First-principles data

Compound  Symmetry  System  Method  Remark  ΔH_f [eV atom⁻¹]
NaTbTe2  R-3m  -  GGA-PBEsol  -  -1.3
Ca3HfCrO7  I4mm  -  r²SCAN  -  -3.1
CoAuAgIn  F-43m  -  LAK  not the ground state; doubtful: it includes the strain energy of another functional's geometry  0.2
MoRuCo  Amm2  -  LAK  doubtful: it includes the strain energy of another functional's geometry  0.3
SrMgAuSi2  I-4m2  -  r²SCAN  -  -0.5
MnNiGa4  P4/mmm  -  LDA  doubtful: it includes the strain energy of another functional's geometry  -0.2
Li2Tl2SiS6  Cc  -  r²SCAN  -  -0.8
Rh3Cu2Ag2  Amm2  -  r²SCAN  -  0.1
C6HF2N3O6  C2  -  rVV10  -  -0.3
Fe6GaSi  P-6m2  -  GGA-PBEsol  -  -0.2
MgSbTe2Br  C2/m  -  PET-OMAD-S (machine-learned potential)  -  -0.6
Mg2Hf2Zr  I4/mmm  -  r²SCAN  -  0.0
GaAlBSb3  Cm  -  SCAN  -  0.1
ordered Sr0.5Ca0.5TiO3  P4/mmm  -  r²SCAN  -  -3.5
K2Ba2SbBi  P4mm  -  rSCAN  doubtful: it includes the strain energy of another functional's geometry  -0.8
In3NiAl3Ge2  P-62m  -  LDA  doubtful: it includes the strain energy of another functional's geometry  -0.1
Ti4GeC2Se  P-6m2  -  PET-MAD-S 1.6 (machine-learned potential)  -  -1.1
In2Al5P7  R3m  -  HSE  -  -0.6
ZnMn2SnO6  R3  spins ferromagnetic  HSE  doubtful: it includes the strain energy of another functional's geometry  -1.7
RbKCdO2  I4mm  -  PBEsol+D3(BJ)  -  -1.2
SnH3BrClF  Pnma  -  PBEsol+D3(BJ)  doubtful: it includes the strain energy of another functional's geometry  -0.4
Ti2Mo2C3  R-3m  -  optB88-vdW  doubtful: it includes the strain energy of another functional's geometry  -0.4
Zr3Pt4Sb2As2  I-42m  -  MACE-MPA-0 (machine-learned potential)  -  -0.8
BaPt4O8  R-3m  -  r²SCAN  -  -0.8